DFT results

[HSE06 ΔSCF] Si₄O₅N₂/Si(001), O atom (bonded to 2 Si at 1.61 to 1.62 Å with an angle of 163°; 2.7 Å from the defect's centre; 0.6 Å into the amorphous Si4O5N2 from the interface) at a regular Si-Si bond with added O (charge 0; 0.9 Å into the Si from the interface) in a stack (remark: atoms' shifts narrowly missed their lab check; one small model of the interface): core-level O 1s binding-energy shift (relative to the same atom without the defect) = 0.04 eV
[DD-RSH-CAM] ordered Mg₀.₇₅Cd₀.₂₅Te (space group P4̄3m, No. 215), Sb substituting for Mg, chemically ordered alloy: emission width at 300 K (hole capture at charge 0) = 0.50 eV